DFT results

Compound & Symmetry & System & Functional & Remark & Result \\
\hline
ScICl & #1 & P1 ordered phase & rev-vdW-DF2 & doubtful: the cells may differ in a second way, such as a distortion that only some of them made, so their differences needn't come from the stated change & density of states within about 0.4 eV of the Fermi level 0.703 states/eV per atom; energy relative to the C2/m order 5.131 meV/atom \\
HfZrPt$_{12}$In$_2$ & #139 & +4.5% (110) biaxial strain, out-of-plane dimension fixed & HSE12s & - & density of states within about 0.4 eV of the Fermi level 0.406 states/eV per atom; energy relative to the unstrained cell 84.29 meV/atom; mean in-plane stress, positive in tension 16.50 GPa \\
Sb4S3 & R-3m & -1.5% biaxial strain in the (0001) plane & MS-B86bl & - & density of states within about 0.4 eV of the Fermi level 0.121 states/eV per atom \\
Au$_8$In$_2$SnPbSb$_4$ & #65 & [100], [010] shear strain component = +4.5% & HSEsol+SOC & - & density of states within about 0.4 eV of the Fermi level 0.373 states/eV per atom \\
Fe$_3$PdNi$_{12}$ & #123 & [001], [110] shear strain component = +4.5% & DFT-PBEsol & - & density of states within about 0.4 eV of the Fermi level 1.000 states/eV per atom; spin polarisation near the Fermi level -53.13 %; largest spin moment on one atom 2.831 μB; energy relative to the unstrained cell 9.799 meV/atom; shear stress 6.380 GPa \\
NbFeNi & #28 & - & hybrid DFT (HSE06) & - & density of states within about 0.4 eV of the Fermi level 0.615 states/eV per atom; spin polarisation near the Fermi level 7.30 %; largest spin moment on one atom 3.234 μB \\
MoSnS$_4$ & #59 & - & DFT (LDA) & - & density of states within about 0.4 eV of the Fermi level 0.402 states/eV per atom \\
La$_{10}$Ag$_8$ZnPt & #139 & - & DFT-PBEsol & - & density of states within about 0.4 eV of the Fermi level 1.021 states/eV per atom \\